{"formula": "ordered Ga0.25Al0.75N", "sg": "Pm, No. 6", "xc": "r²SCAN", "upper limit of the phonon spectrum [1/cm]": 884, "frequency of the highest longitudinal optical (LO) mode at the Γ point [1/cm]": 884, "average phonon frequency [1/cm]": 503, "θ_D (from mean phonon frequency) [K]": 966, "largest frequency gap in the phonon band structure [1/cm]": 16, "zero-point vibrational energy [meV per atom]": 93.6}
{"formula": "Bi2Se3", "sg": "P2_1/m, No. 11", "case": "conduction electrons", "xc": "r2SCAN with spin–orbit coupling", "remark": "The undoped crystal's own electrons and holes change the coefficient by 10 μV/K or more up to 10¹⁸ per cm³ at 600 K and up to 10¹⁹ at 900 K, and the second set's often at heavier doping and lower temperature too. Those values hang on the gap, and on giving electrons and holes the same relaxation time. r2SCAN usually makes a gap too narrow. HSE06 gives these bands a gap of 0.62 eV", "S (900 K, doping 1e+18 cm⁻³) [μV/K]": -162, "S (900 K, doping 1e+19 cm⁻³) [μV/K]": -258, "S (900 K, doping 1e+20 cm⁻³) [μV/K]": -198, "S (900 K, doping 1e+21 cm⁻³) [μV/K]": -61}